PBE+D3(BJ) predicts that CdMgSTe (space group P3m1) ((0001) biaxial strain, ε = +3%) has a strain energy per atom of 11.10 meV atom⁻¹ and a mean in-plane normal stress in the tension-positive convention of 1.981 GPa.
EAM (force field) gives WMo (space group Ama2) (-1.2% uniaxial strain along [010]) a strain energy per atom of 2.262 meV atom⁻¹ and a uniaxial tensile stress (negative in compression) of -3.626 GPa.